DFT results

compound & space group & case & functional & remark & result \\
\hline
cubic ZrPt$_{3}$ & - & - & r2SCAN meta-GGA & - & DOS at E$_{F}$ with SOC 0.10 per eV per atom; cohesive energy including spin-orbit coupling 6.33 eV per atom \\
diamond (carbon) & - & (Ge$_{\mathrm{C}}$ + V$_{\mathrm{C}}$) complex & HSE06 hybrid DFT & - & M$_{tot}$ (q = +1) 1 Bohr magnetons; M$_{tot}$ (q = 0) 2 Bohr magnetons; M$_{tot}$ (q = -1) 1 Bohr magnetons; M$_{tot}$ (q = -2) 0 Bohr magnetons \\
Ba$_{2}$Hf$_{3}$O$_{8}$ (barium hafnium oxide) & C2/m & O$_{\mathrm{i}}$ & r²SCAN with HSE06 band edges & further charges may be stable & number of unpaired electrons (q = 0) 0.00; number of unpaired electrons (q = -1) 1; number of unpaired electrons (q = -2) 0.00 \\
Pa$_{3}$Sb$_{4}$ (protactinium antimonide) & I$\bar{4}$3d & (100)-oriented surface, outermost layer half a plane of Pa, subsurface 2 Sb & r²SCAN+rVV10 & - & work function Φ 3.8 eV \\